Computed values

Compound & Functional & d$_{min}$(N–Ir), adsorbate N to surface Ir [angstrom] & d(N–H) in the adsorbate [angstrom] & N-N bond length of the adsorbed species [angstrom] \\
\hline
NH2NH adsorbed on Ir(211) & rev-vdW-DF2 & 2.10 & 1.03 & 1.47 \\